At the r²SCAN+rVV10 level, the etch step (*Ge)SiI3 → *GeI + SiI2(g) (SiI2 leaving) on Ge(111) surface with each topmost Ge atom bonded to one H atom (simulation cell of 1.25 nm²) (remark: this method missed its lab check on barriers) shows an activation energy Ea of 1.46 eV, an energy barrier for the back reaction from the adsorbed product complex of 0.38 eV and an overall energy barrier (largest increase from any state to a subsequent one, including desorption) of 1.75 eV.